When vacant O site in amorphous In–Si oxide (In:Si = 5:1) is calculated with HSE06 (remark: a learned potential made the glass; not checked against measurements; the RPA puts such levels lower in energy; leaves out sites that trap nothing; some of its traps are shallow in r2SCAN, and may ionise in a larger cell), the standard deviation over sites of the Fermi level at which charge states +2 and 0 have equal formation energy is 0.53 eV, the σ of ε(+2/0) over sites, after any downhill hop at each charge is 0.47 eV and the σ of the (+2/0) transition level over sites, same site for both charge states is 0.54 eV.
When an O vacancy in amorphous In-Ga-Sn oxide (In:Ga:Sn = 1:1:1) is calculated with HISS (remark: a learned potential made the glass; not checked against measurements; some of its traps are shallow in r2SCAN, and may ionise in a larger cell), the standard deviation over sites of the Fermi level at which charge states +2 and 0 have equal formation energy is 0.52 eV, the σ of ε(+2/0) over sites, after any downhill hop at each charge is 0.47 eV and the σ of the (+2/0) transition level over sites, same site for both charge states is 0.37 eV.
When hydrogen interstitial defect in a-In-Nb-O, In/Nb = 5/1 is calculated with r²SCAN (remark: a learned potential made the glass; not checked against measurements; the RPA puts such levels lower in energy; single trapped electrons weren't searched, and may be lower in hybrids), the std. dev. among sites of the +1/-1 transition energy level (only hydride sites kept for q = -1) is 0.16 eV.
We ran HSE06 (relaxed in HSE06) on H at an interstitial site in amorphous InGaZnO4 formed by cooling at 270 K/ps (remark: a learned potential made the glass; not checked against measurements; the RPA puts such levels lower in energy; some of its traps are shallow in r2SCAN, and may ionise in a larger cell) and found that its standard deviation over sites of the Fermi level at which charge states +1 and -1 have equal formation energy is 0.25 eV.
When vacant O site in amorphous Sn–Zn oxide (Sn:Zn = 1:2) is calculated with HSE06 (relaxed in HSE06) (remark: a learned potential made the glass; not checked against measurements; the RPA puts such levels lower in energy; some of its traps are shallow in r2SCAN, and may ionise in a larger cell), the standard deviation over sites of the Fermi level at which charge states +2 and 0 have equal formation energy is 0.45 eV, the σ of ε(+2/0) over sites, after any downhill hop at each charge is 0.43 eV and the σ of the (+2/0) transition level over sites, same site for both charge states is 0.30 eV.
When O-site vacancy in amorphous quaternary In–Ga–Zn–O, In:Ga:Zn = 1:2:1 is calculated with HSE06 (relaxed in HSE06) (remark: a learned potential made the glass; not checked against measurements; the RPA puts such levels lower in energy), the standard deviation over sites of the Fermi level at which charge states +2 and 0 have equal formation energy is 0.41 eV and the σ of ε(+2/0) over sites, after any downhill hop at each charge is 0.30 eV.